Simulation summary

At the r²SCAN level, an O atom (bonded to 2 In and 2 Zn; 2.77 Å from the defect) at interstitial H (charge -1; as H on metal; nearest metals In at 1.8 Å, In at 2.0 Å, Ga at 2.7 Å, Zn at 2.7 Å and Zn at 3.0 Å) in amorphous InGaZnO4 (a-InGaZnO4) (remark: not checked against measurements; a learned potential made the glass; usually not the lowest form at this charge; includes a lasting rearrangement of the glass; without the cell's charged background, about 0.2 eV higher per unit of positive charge; with the core hole its sign may differ) shows an initial-state O 1s core-level binding energy shift relative to the O average in the defect-free film of -0.26 eV and an initial-state contribution to the O 1s binding energy shift, referenced to the same atom with no defect present of 0.04 eV.